Crystal	Symmetry	Case	expt.	Method	Remark	Result
open-framework Si (Si24)	-	-1.5% biaxial strain in the (100) plane	unstrained Si (phase not stated): hole mass 0.16 m_e (smallest effective mass)	r2SCAN+rVV10	-	hole effective mass (harmonic mean over directions) 0.295 m₀; ΔE vs. the undeformed cell 6.331 meV atom⁻¹; average in-plane stress (tensile positive) -3.216 GPa
TiPt2S2Se4	-	sheet, -2% uniaxial strain along a shortest lattice vector	-	PBEsol	-	hole effective mass (harmonic mean over directions) 0.266 m₀; ΔE vs. the undeformed cell 3.377 meV atom⁻¹; uniaxial membrane stress (negative in compression) -1.459 N/m
AlLaO3	Imma	at 4.5 GPa	-	PBE	doubtful	hole effective mass (harmonic mean over directions) 1.562 m₀
Ga2LuAlO6	R3	-	-	PBE	-	hole effective mass (harmonic mean over directions) 2.134 m₀; Voigt–Reuss–Hill shear modulus 78.33 GPa; Hill Young's modulus E_H 204.3 GPa; elastic stiffness c11 324.8 GPa; elastic stiffness c12 158.9 GPa
B2NP	Pmm2	at 1.5 GPa	-	GFN1-xTB (tight binding)	doubtful	hole effective mass (harmonic mean over directions) 0.553 m₀
KLaSn2O6	P4/mmm	+2% uniaxial strain along [001]	-	LAK	-	hole effective mass (harmonic mean over directions) 1.764 m₀
Ba3HfZr2O9	Cmmm	-	-	PBE	doubtful	hole effective mass (harmonic mean over directions) 1.201 m₀
YLuSi2O7	C2	-	-	LDA	-	hole effective mass (harmonic mean over directions) 2.507 m₀